Ir₂CoPt in P4mm, tetragonal, spin spiral with a rotation angle of 90° / PBEsol (remark: doubtful) / energy referenced to the solution from a parallel initial spin alignment 60.74 meV per Co atom